Formula	Space group	System	Functional	Remark	Result	lab value
cubic NaFe4Sb12	Im-3, #204	neutral point defect V_Sb, 34-atom cell	GGA-PBEsol	-	density of states within about 0.4 eV of the Fermi energy 0.754 states/eV per atom; spin polarization near the Fermi level -26.90 %; M_tot per cell 3.108 μB; maximum local spin moment 0.970 μB	-
trigonal Pt2Al3	P-3m1, #164	point defect Pd_Pt, 1 in 12	r²SCAN	doubtful: it includes the strain energy of another functional's geometry	substitution energy 0.69 eV	-
SnSb2Te4	-	point defect Ti_Sb in a sheet, 1 in 8	WC	-	M_tot per cell 0.922 μB; maximum local spin moment 0.693 μB	-
4H-SnS2	P6_3mc, #186	2D sheet, 2 layers	PET-OMat-S+D3(BJ) (machine-learned potential)	-	energy of cleavage 0.33 J/m^2	-
rhombohedral AgInTe2	R3m, #160	(11-20) slab, 4.7 Å film	PET-MAD-S 1.6 (machine-learned potential)	-	surface formation energy 0.19 J/m^2	-
alpha-cristobalite SiO2	P4_12_12, #92	(100) slab, 10.2 Å film	optB86b-vdW	-	ionization energy 7.32 eV	SiO2 (amorphous): ionisation energy 9.4 eV
orthorhombic Nb2CN	Pmmn, #59	-	GGA-PBEsol	-	unit-cell parameter a 3.126 Å; length of lattice vector b 4.397 Å; cell parameter along the c axis 6.274 Å; density ρ 8.157 g/cc; average distance from each atom to its closest neighbor 2.182 Å; smallest interatomic separation 2.176 Å	-
cubic Fe7Co	Im-3m, #229	point defect Zn_Fe (next to 8 Fe), 14.3% Zn	GGA-PBEsol	-	spin polarization near the Fermi level -19.24 %; maximum local spin moment 2.516 μB	-
cubic Cs2GeCl6	Fm-3m, #225	(111) slab, 11.8 Å film	HSE	-	ionization energy 7.54 eV	-
double perovskite Ba2YNbO6	-	-	GGA-PBE	-	enthalpy of formation -3.14 eV per atom	-
monoclinic RuRh	C2, #5	(100) slab, 5.7 Å film	PET-OMAD-S (machine-learned potential)	-	surface formation energy 3.00 J/m^2	-
B1 AgI	-	point defect Zn_Ag, 1 in 16	LDA	-	unit-cell parameter a 5.894 Å; doped-site bond distance d_avg, averaged over the 6 nearest neighbours 2.902 Å; volume change per atom -0.632 %	-
FeB-type TiSi	-	-	PET-OMAD-S (machine-learned potential)	-	average volume per atom 14.5 Å³/atom	-
trigonal MgCdZnO3	P3m1, #156	neutral point defect V_O (next to 3 Mg and 1 Zn), 36-atom cell	r²SCAN	-	average outward displacement of the defect's nearest neighbors -0.054 Å; largest displacement magnitude among host-lattice atoms 0.341 Å	-
orthorhombic Li7Sn2	Cmmm, #65	(100) slab, 9.7 Å film	GGA-PBEsol	-	surface formation energy 0.60 J/m^2	-
orthorhombic ordered WS1.5Te0.5	Pmn2_1, #31	2D sheet, 2 layers	PET-OMAD-S+D3(BJ) (machine-learned potential)	-	energy of cleavage 0.96 J/m^2	-